Simulation summary

## Ir2AgPt3Ni2Al8 (Amm2, #38)
SCAN+rVV10 results
density of states within about 0.4 eV of the Fermi level: 0.320 states/eV per atom

## PdAuSn4 (P4/mmm, #123), antimony-for-tin substitution, 1 out of 16
r²SCAN+D3(BJ) results
density of states within about 0.4 eV of the Fermi level: 0.410 states/eV per atom

## NiCuAl2 (Cm, #8), neutral nickel-on-aluminum antisite defect (next to 9 Al and 3 Ni), 36-atom simulation cell
r²SCAN+rVV10 results
density of states within about 0.4 eV of the Fermi level: 0.529 states/eV per atom

## FeNi7 (P4/mmm, #123), neutral iron-on-nickel antisite defect (site 3 of 3), 32-atom simulation cell
r²SCAN+rVV10 results
density of states within about 0.4 eV of the Fermi level: 0.860 states/eV per atom
spin polarisation near the Fermi level: -67.18 %
net spin moment of the cell: 34.36 μB
largest spin moment on one atom: 3.168 μB

## Co3Al3Si (R-3m, #166)
r²SCAN results
density of states within about 0.4 eV of the Fermi level: 0.379 states/eV per atom
spin polarisation near the Fermi level: 18.80 %
largest spin moment on one atom: 0.485 μB

## Fe6GaSi (P4/mmm, #123), aluminum-for-gallium substitution, 1 out of 4
PBEsol results
density of states within about 0.4 eV of the Fermi level: 0.961 states/eV per atom
spin polarisation near the Fermi level: -2.32 %
net spin moment of the cell: 42.52 μB
largest spin moment on one atom: 2.528 μB

## Sc8FeRu3Pd4 (I4/mmm, #139)
PBEsol results
remark: doubtful
density of states within about 0.4 eV of the Fermi level: 0.369 states/eV per atom

## La2Pt4PdGa3 (C222, #21)
HSE06 results
density of states within about 0.4 eV of the Fermi level: 0.371 states/eV per atom

## TaV2 (P63/mmc)
BEEF-vdW results
density of states within about 0.4 eV of the Fermi level: 1.019 states/eV per atom

## LaZnSi (P63/mmc, #194)
HSE06 results
density of states within about 0.4 eV of the Fermi level: 0.502 states/eV per atom

## alpha-Sr2VO4 (I4/mmm), Y substituting for Sr, 1 in 10
PBEsol results
density of states within about 0.4 eV of the Fermi level: 0.273 states/eV per atom
spin polarisation near the Fermi level: 70.78 %
net spin moment of the cell: 5.267 μB
largest spin moment on one atom: 0.919 μB

## Y8PtSe3S4 (R-3m, #166), neutral boron interstitial, 32-atom simulation cell
PBEsol results
density of states within about 0.4 eV of the Fermi level: 0.446 states/eV per atom